Computed values

Na2HgF4 [I41/amd]
functional: DFT-r2SCAN
mean Bader charge (Na): 0.90 e
mean Bader charge (Hg): 1.31 e
mean Bader charge (F): -0.78 e

YScNi2Sb2 [Pm]
functional: DFT-r2SCAN
mean Bader charge (Y): 1.62 e
mean Bader charge (Sc): 1.55 e
mean Bader charge (Ni): -0.80 e
mean Bader charge (Sb): -0.79 e